{"compound": "Al5NPAs3", "space_group": "Cm", "method": "r²SCAN+D3(BJ)-ATM", "formation energy [eV/atom]": -0.7}
{"compound": "PdSi", "space_group": "P4/nmm", "method": "MS1", "formation energy [eV/atom]": -0.5, "experimental value": "PdSi (Pnma): formation enthalpy -57.7 kJ/mol (298 K)"}
{"compound": "Ni6Au3Zn2Cu", "space_group": "C2/m", "method": "vdW-DF-cx", "remark": "doubtful: it includes the strain energy of another functional's geometry", "formation energy [eV/atom]": 0.0}
{"compound": "Co2Si3", "space_group": "P-3m1", "method": "HSE", "formation energy [eV/atom]": -0.3}